Simulation summary

germanium-I, H_i–C_Ge, expt. lattice, Q = -1; DFT (r2SCAN) (remark: such values missed their lab check; one k-point can split like atoms by about 0.3 eV); initial-state Ge 2p binding-energy shift from the perfect crystal (mean over 3 atoms 2.1 Å from the defect's centre) 0.08 eV; initial-state Ge 2p binding-energy shift from the perfect crystal (one atom 3.2 Å from the defect's centre, the lower in value of 2 sorts there) -0.96 eV; initial-state Ge 2p binding-energy shift from the perfect crystal (mean over 3 atoms 3.2 Å from the defect's centre, the higher in value of 2 sorts there) -0.28 eV; initial-state Ge 2p binding-energy shift from the perfect crystal (mean over 3 atoms 3.8 Å from the defect's centre) -0.19 eV; initial-state Ge 2p binding-energy shift from the perfect crystal (mean over 4 atoms 4.0 Å from the defect's centre) -0.08 eV; initial-state Ge 2p binding-energy shift from the perfect crystal (mean over 3 atoms 4.9 Å from the defect's centre) -0.44 eV